DFT results

Task: estimate the r2SCAN meta-GGA result for a substitutional boron atom paired with oxygen in an interstitial position in silicon-I (charge -1, C1 but nearly Cs symmetry, local vibrational mode: the 4th highest of 5).
Answer: harmonic wavenumber 609 cm⁻¹ and ω_harm (defect B: ¹¹B → ¹⁰B) 612 cm⁻¹

Q: What does RPBE//rev-vdW-DF2 give for NH2N on Mo(110) (remark: the same calculation in rev-vdW-DF2 missed its lab check)?
A: The reaction energy of formation from gaseous NH3 and gaseous H2 is 0.54 eV.

Task: estimate the DFT-LDA result for wurtzite GaN with Ca on 12.5% of the cation sites and Si on 12.5% of the cation sites (stress-free, one quasi-random Ga36Ca6Si6N48 cell, uniform polarization reversal through the layered hexagonal structure) (remark: not checked against measurements).
Answer: ferroelectric switching barrier 389.4 meV per formula unit, relative energy of the reversed state (initial state = 0, dopants not redistributed) -4.2 meV per formula unit and half the switched polarization along c 132.1 μC/cm2

Q: What does r2SCAN meta-GGA give for a Ga atom (bonded to 5 O; 2.46 Å from the defect) at interstitial H (charge +1; as a hydroxyl; nearest metals Ga at 2.4 Å, Ga at 2.5 Å, Ga at 2.5 Å, Ga at 2.6 Å and Zn at 2.8 Å) in amorphous InGaZnO4 with a low mass density of 5.24 g cm⁻³ (remark: such values missed their lab check; a learned potential made the glass)?
A: The C_Q (e²qQ/h) of ⁷¹Ga is -12.9 MHz and the quadrupolar asymmetry parameter ηQ is 0.55.

Task: estimate the BEEF-vdW + harmonic transition-state theory on rescaled rev-vdW-DF2 geometries and vibrations result for near-surface diffusion of atomic N into the Ru(0001) slab (adsorbed nitrogen at 5.2 atoms per nm² (3 per cell), only the most loosely bound atom below the surface, moving from its most favorable site at most 2.15 Å deep to the most favorable one between 2.15 and 4.3 Å deep) (remark: not checked against measurements).
Answer: log₁₀ k (T = 200 °C, k in s⁻¹) -4.3, log₁₀ k (T = 300 °C, k in s⁻¹) -1.2 and log₁₀ k (T = 400 °C, k in s⁻¹) 0.9

Task: estimate the transition-state theory on ωB97M-V//r²SCAN+rVV10 result for the reaction [C7H5O2]* + Ru(EtCp)2 → EtCp* + [C7H5O2]Ru(EtCp) (Ru(EtCp)2 = bis(ethylcyclopentadienyl)ruthenium) at a full inhibitor layer of benzoic acid (bound by PhCOOH + OH* → C7H5O2* + H2O; 0.7 per nm²) on methylated amorphous SiO2 (a model of SiOCH), with 2.8 Si-CH3 and 1.4 OH per nm² (1.45 nm² cell, gas at 10 Pa) (remark: not checked against measurements; a higher saddle may lie on the way; from a constrained structure, not a true saddle; one patch of a glass that a learned potential made; the slab may have a lower form; with estimated vibrations).
Answer: decadic logarithm of the rate coefficient in s⁻¹ for reaction out of the adsorbed state at 250 °C -26.7

Q: What does r2SCAN meta-GGA give for Ca-doped polar orthorhombic Hf0.5Zr0.5O2 (Pca2₁) with Ca on 3.12% of cation sites and charge-compensating vacancies on 1.56% of O sites (all stresses relaxed to zero, one SQS model Zr16Hf15CaO63, homogeneous (not domain-wall) switching with polar and spacer layers swapped) (remark: not checked against measurements)?
A: The relative energy of the reversed state (initial state = 0, dopants not redistributed) is 16.0 meV per formula unit and the half the switched polarization along c is 47.5 μC/cm2.

Task: estimate the ωB97M(2)//PBE0-D3(BJ) result for the gas-phase reaction SiH → Si + H.
Answer: bond dissociation enthalpy, ΔH_298 296.6 kJ/mol

Task: estimate the scalar-relativistic ωB97M-V result for the F–Lu pair (neutral atoms, isolated) (lowest-energy state found, with respect to the isolated atoms) (remark: not checked against measurements).
Answer: pair potential V(r) at r = 0.2 Å 10046.1 eV, pair potential V(r) at r = 0.25 Å 6136.3 eV, pair potential V(r) at r = 0.3 Å 3974.8 eV, pair potential V(r) at r = 0.35 Å 2644.9 eV, pair potential V(r) at r = 0.4 Å 1812.5 eV and pair potential V(r) at r = 0.45 Å 1281.1 eV

Q: What does one-shot HSE06 on r²SCAN+rVV10 orbitals and geometries give for a t-HfO2 (100) slab in vacuum (P42/nmc, 12 cation layers) (indices in the a, b, c = 3.6, 3.6, 5.2 Å setting, adsorbate-free) (remark: not checked against measurements; it may have no barrier to the lower form; only metastable; the k-mesh can miss a band edge)?
A: The EEA from the bulk CB edge on the high-vacuum-level side of the film is 1.53 eV and the electron affinity measured from the bulk EC to the lower of the two surface vacuum levels is 0.57 eV.

Q: What does HSE06 on r²SCAN geometries give for an O atom (bonded to 3 In and 1 Ga; 2.93 Å from the defect) at an O vacancy (charge 0; the missing O was bonded to 2 In and 1 Ga; nearest metals Ga at 1.8 Å, In at 2.1 Å, In at 2.6 Å, In at 3.1 Å and In at 3.2 Å) in amorphous In-Ga-Zn oxide (In:Ga:Zn = 10:1:1) (remark: such values missed their lab check; a learned potential made the glass; it may ionize in a larger cell)?
A: The C_Q(¹⁷O) is -2.97 MHz.

Q: What does harmonic transition-state theory on RPBE//rev-vdW-DF2 give for the reaction Ir(CH2CHCHCH2)(Cp)* + O* → Ir(CH2CHCCH2)(Cp)* + OH* on Ir(111) (remark: a lower path, on which other bonds change too, may exist; no saddle was found on the path)?
A: The log10 of the forward rate coefficient in s⁻¹ per surface site at 200 °C, for unit coverages of the reactants is 7.7, the log10 of the forward rate coefficient in s⁻¹ per surface site at 300 °C, for unit coverages of the reactants is 8.8, the log10 of the forward rate coefficient in s⁻¹ per surface site at 400 °C, for unit coverages of the reactants is 9.6 and the log10 of the reverse rate coefficient in s⁻¹ per surface site at 300 °C, for unit coverages of the reacting species is -8.7.

Q: What does CCSD(T)//ωB97X-D3(BJ) give for electron attachment to an isolated Rh(NH2)2 molecule with dissociation into neutral Rh(NH2) and the NH2⁻ anion (remark: not checked against measurements)?
A: The minimum energy thermochemically required for the reaction at 0 K is 2.28 eV.

Task: estimate the a collision-limit estimate on ωB97M(2)//PBE0-D3(BJ) result for the gas-phase reaction [LuH3]2 → 2 LuH3 (remark: not checked against measurements).
Answer: log10 of the upper-bound first-order rate constant (s⁻¹) in the high-pressure limit at 200 °C -9.8, log10 of the upper-bound first-order rate constant (s⁻¹) in the high-pressure limit at 300 °C -4.7 and log10 of the upper-bound first-order rate constant (s⁻¹) in the high-pressure limit at 400 °C -1.2

Q: What does transition-state theory with Eckart tunneling on ωB97M-V//ωB97X-D3(BJ) give for the gas-phase silylation MoO2(acac)2 + Si2H6 → MoO2(SiH3)(acac) + SiH3OC(CH3)(CHC(CH3)(O)) (acac: acetylacetonate) (remark: not checked against measurements; part of the path wasn't followed, so the barrier may be higher)?
A: The log₁₀[k∞(100 °C)/(cm³ molec⁻¹ s⁻¹)] is -39.2, the log₁₀[k∞(200 °C)/(cm³ molec⁻¹ s⁻¹)] is -34.3, the log₁₀[k∞(300 °C)/(cm³ molec⁻¹ s⁻¹)] is -31.0 and the log₁₀[k∞(400 °C)/(cm³ molec⁻¹ s⁻¹)] is -28.7.

Q: What does LAK ΔSCF on r²SCAN geometries give for an O atom (bonded to 2 Hf at 2.00 Å and 1 Ti at 2.04 Å; 2.9 Å from the defect's centre; 2.0 Å into the amorphous HfO2 from the electrode's outer plane) at O on N's site (in the electrode's outer plane) in a stack of a-HfO2 between two TiN(001) contacts (remark: atoms' shifts narrowly missed their lab check; one small model of the interface; the stack has a lower, rebuilt form; the shift's zero is unsure by a few tenths of an eV)?
A: The O 1s XPS peak shift toward higher binding energy relative to the mean line of defect-free a-HfO2 at 3–5.5 Å from the metal is -0.41 eV.

Q: What does scalar-relativistic ωB97M-V give for the Sr–Ir pair (neutral atoms, isolated) (lowest-energy state found, with respect to the isolated atoms) (remark: not checked against measurements; lacks spin-orbit coupling, which matters here)?
A: The pair potential V(r) at r = 1.1 Å is 142.3 eV, the pair potential V(r) at r = 1.2 Å is 88.08 eV, the pair potential V(r) at r = 1.3 Å is 54.21 eV, the pair potential V(r) at r = 1.4 Å is 32.78 eV, the pair potential V(r) at r = 1.5 Å is 19.19 eV and the pair potential V(r) at r = 1.6 Å is 10.67 eV.

Q: What does transition-state theory on optB88-vdW//r²SCAN+rVV10 give for the reaction [C4H7O]* + Ru(tmm)(CO)3 → [C4H7O]Ru(tmm)(CO)2* + CO (Ru(tmm)(CO)3 = tricarbonyl(trimethylenemethane)ruthenium) at a full inhibitor layer of butanal (bound by butanal → C4H7O* + ½ H2; 5.6 per nm²), less one molecule per cell, on bare TiN(100) surface (at a gas pressure of 10 Pa, in a 1.78 nm² simulation cell) (remark: not checked against measurements; from a constrained structure, not a true saddle; with estimated vibrations)?
A: The base-10 logarithm of the per-site net rate in s⁻¹ at 150 °C, assuming no competing reactions is -21.6, the base-10 logarithm of the per-site net rate in s⁻¹ at 250 °C, assuming no competing reactions is -18.0 and the base-10 logarithm of the per-site net rate in s⁻¹ at 350 °C, assuming no competing reactions is -15.4.

Q: What does HSE06-D3(BJ)//r²SCAN+rVV10 give for the etch step (*N)3SiF + F2(g) → (*N)2SiF2 + *NF (F2 breaking the Si-N back bond) on amorphous Si3N4 terminated with 4.3 F atoms and 4.3 NH groups per nm² (fourfold-coordinated Si, initially 1.58 Å from F and 1.73/1.77/1.80 Å from its N neighbors, 1.80 Å bond dissociates, 1.16 nm² simulation cell) (remark: its edge-sharing tetrahedra may be unusually reactive; one patch of a glass that a learned potential made; one site of one small amorphous model; the surface is metastable, as it has a lower form)?
A: The theoretical Eg (thin slab with surface states, after the step, any gaseous product desorbed) is 4.81 eV, the slab HOMO energy vs. vacuum after reaction, with any gas-phase product removed is -7.11 eV and the vacuum-aligned lowest unoccupied level of the product slab, free of gaseous products is -2.31 eV.

Q: What does r²SCAN molecular dynamics give for one impact of a neutral 48 eV Ar atom on graphite (0001) substrate (0° off normal, aimed 0.1 Å from the center of the most open top-layer hollow, initial line of flight 1.32 and 1.36 Å from two top C atoms, T_sub = 0 K, depth w.r.t. the uppermost host atom (+ below, − above)) (remark: one trajectory, not a mean)?
A: The increase in potential energy at t = 229.8 fs is 15.26 eV.

Task: estimate the r²SCAN+rVV10 result for a surface Ta atom (bonded to H and 5 N; 0.5 Å below the adsorbate-free surface's top heavy atom) beside reacted AsH3 (split into AsH2 (on Ta) and H (on Ta)) on distorted, bare (100) slab of cubic TaN (surface concentration Γ = 0.65 nm⁻²) (remark: the thin slab distorts; the surface is metastable, as it has a lower form; other products may be lower).
Answer: tantalum–hydrogen bond length 1.78 Å, shortest Ta-N bond distance 2.11 Å and longest Ta–N bond length 2.36 Å

Task: estimate the ωB97M-V//ωB97X-D3(BJ) result for the gas-phase dissociative ionization e⁻ + Rh(MeCp)2 → Rh(MeCp) + MeCp⁺ + 2 e⁻ (remark: not checked against measurements; a ground state's spin is unsure).
Answer: minimum energy thermochemically required for the reaction at 0 K 11.72 eV

Q: What does r2SCAN meta-GGA give for an O atom (bonded to 2 In and 1 Zn; to 3 In and 1 Zn without the defect; 2.84 Å from the defect) at an O vacancy holding one H (charge +1; as H on metal; the missing O was bonded to 1 In, 1 Ga and 1 Zn; nearest metals Zn at 1.8 Å, Ga at 2.0 Å, In at 2.7 Å, Zn at 3.3 Å and Zn at 3.4 Å) in amorphous oxide with a metal composition of In:Ga:Zn = 5:1:6 (remark: such values missed their lab check; a learned potential made the glass)?
A: The C_Q(¹⁷O) is 3.17 MHz and the quadrupolar asymmetry parameter ηQ is 0.45.

Q: What does rev-vdW-DF2 give for the reaction Co(EtCp)2* → Co(cyclo[C(CHCH3)CHCHCHCH])(EtCp)* + H* on Co(0001)?
A: The C-H bond length in the transition state (breaking bond) is 1.48 Å, the magnitude of the imaginary vibrational wavenumber at the saddle point, slab kept rigid is 808 cm⁻¹, the net Bader charge on the adsorbate in the activated complex is -0.14 e and the zero-point vibrational energy correction to the forward reaction barrier is -0.16 eV.